cubic NiAlAs (F-43m) was studied in PBEsol, where its lowest ω_opt(Γ) (< 0 if imaginary) equals 203.2 cm^-1.
tetragonal InB3Sb4 (P-4m2) was studied in SCAN, where its DOS near EF (about ±0.2 eV) equals 0.106 states/eV per atom.
tetragonal Y2HfO3 (I4/mmm) was studied in HISS, where its DOS near EF (about ±0.2 eV) equals 0.207 states/eV per atom.
Within AM05, orthorhombic Ta3W2Mo (Cmmm) is found to have a DOS near EF (about ±0.4 eV) of 0.649 states/eV per atom and a ΔE_mix vs. Cmmm W5Mo and Cmmm Ta5Mo of -107.1 meV per atom.
Within EDIP (force field), 2H-carborundum (ε_[1-100] = -0.8%, uniaxial) is found to have a total energy per atom referenced to zero strain of 0.804 meV per atom and a uniaxial stress (tension positive) of -3.110 GPa.
rock-salt SrO (Fm-3m) (+0.8% biaxial strain in the (001) plane) was studied in r2SCAN+D3(BJ)-ATM, where its calculated minimum direct band gap equals 3.866 eV. As measured, unstrained SrO (NaCl type, Fm-3m) has a smallest direct gap of 5.79 eV (single crystal, 2 K, direct gap at X point).
Cu3Au-type Pt3In (ε_[001] = +1.2%, uniaxial) was studied in r2SCAN, where its lowest ω_opt(Γ) (< 0 if imaginary) equals 96.93 cm^-1.
rhombohedral Sr4As2HBr (R-3m) was studied in TPSS, where its formation energy equals -1.28 eV per atom.